According to LAK on r2SCAN geometries, a Ga atom (bonded to 5 O at 1.89 to 2.06 Å) in Ga2O3 in the amorphous state (pristine, quenched model 7) (remark: such values missed their lab check; a learned potential made the glass) has a NQCC C_Q for Ga-71 of 16.3 MHz. According to r2SCAN with semicore states, a Ga atom (bonded to 5 O at 1.87 to 2.20 Å) in amorphous indium gallium oxide with an atomic In:Ga ratio of 1:5 (pristine, quenched model 8) (remark: such values missed their lab check; a learned potential made the glass) has a NQCC C_Q for Ga-71 of -15.1 MHz. At the HSE06 on r2SCAN geometries level, a Ga atom (bonded to 5 O; 3.48 Å from the defect) at an O vacancy holding one H (charge +1; as H on metal; the missing O was bonded to 2 Ga and 1 Zn; nearest metals Ga at 2.0 Å, Ga at 2.0 Å, Zn at 2.6 Å, Ga at 3.1 Å and Ga at 3.3 Å) in amorphous gallium zinc oxide with an atomic Ga:Zn ratio of 5:1 (remark: such values missed their lab check; a learned potential made the glass; the sign means little, as η is near 1) shows a NQCC C_Q for Ga-71 of -17.6 MHz. At the r²SCAN level, a Ga atom (bonded to 4 O; 3.17 Å from the defect) at an O vacancy holding one H (charge -1; as H on metal; the missing O was bonded to 2 Ga and 1 Zn; nearest metals Zn at 1.8 Å, Ga at 1.8 Å, Ga at 2.4 Å, Ga at 3.0 Å and Ga at 3.2 Å) in amorphous gallium zinc oxide with an atomic Ga:Zn ratio of 2:1 (remark: such values missed their lab check; a learned potential made the glass; it may ionize in a larger cell; metals trap two of the electrons) shows a NQCC C_Q for Ga-71 of 15.2 MHz and an asymmetry parameter of the nuclear quadrupole interaction of 0.73. According to r²SCAN, a Ga atom (bonded to 4 O; 3.20 Å from the defect) at an O vacancy holding one H (charge +1; as H on metal; the missing O was bonded to 1 In and 2 Ga; nearest metals Ga at 2.1 Å, In at 2.5 Å, Ga at 2.6 Å, Ga at 3.2 Å and Ga at 3.4 Å) in amorphous oxide with a metal composition of In:Ga:Zn = 1:4:1 (remark: such values missed their lab check; a learned potential made the glass) has a NQCC C_Q for Ga-71 of -10.4 MHz and an asymmetry parameter of the nuclear quadrupole interaction of 0.87. According to r2SCAN with semicore states, a Ga atom (bonded to 5 O at 1.88 to 2.08 Å) in amorphous gallium zinc oxide with an atomic Ga:Zn ratio of 1:1 (pristine, quenched model 6) (remark: such values missed their lab check; a learned potential made the glass) has a NQCC C_Q for Ga-71 of -13.7 MHz. According to LAK on r2SCAN geometries, a Ga atom (bonded to 4 O at 1.82 to 1.97 Å) in amorphous oxide with a metal composition of In:Ga:Zn = 2:3:1 (pristine, quenched model 6) (remark: such values missed their lab check; a learned potential made the glass) has a NQCC C_Q for Ga-71 of 26.5 MHz. At the LAK on r2SCAN geometries level, a Ga atom (bonded to 4 O at 1.82 to 1.92 Å) (the higher in coupling of 2 such) in amorphous In-Ga oxide (In:Ga = 1:2) (defect-free, quenched sample 6) (remark: such values missed their lab check; a learned potential made the glass) shows a NQCC C_Q for Ga-71 of 22.5 MHz.